{"formula": "cubic Sc₆SiGeC₂", "sg": "Fm-3m, cubic", "case": "-0.8% isotropic strain within the (001) plane", "xc": "SevenNet-0 (machine-learned potential)", "volume [Å^3/atom]": 17.0}
{"formula": "orthorhombic La₂Ir₂Au", "sg": "Immm, orthorhombic", "xc": "TM", "remark": "doubtful: it includes the strain energy of another functional's geometry", "formation enthalpy [eV/atom]": -0.56}
{"formula": "rhombohedral Cs₃PS₃", "sg": "R3m, rhombohedral", "case": "under uniaxial strain of -0.75% in the [1-100] direction", "xc": "DFT (r2SCAN)", "remark": "without LO-TO splitting", "highest phonon wavenumber at q = 0 (without LO–TO splitting) [1/cm]": 447}
{"formula": "cubic TaAgCu₄", "sg": "F-43m, cubic", "xc": "DFT (r2SCAN)", "crystallographic density Dx [g cm⁻³]": 11.41, "avg. NN distance rNN [angstrom]": 2.546, "lattice parameter a [angstrom]": 6.812, "mean Ta-site bond distance (CN = 16) [angstrom]": 2.855}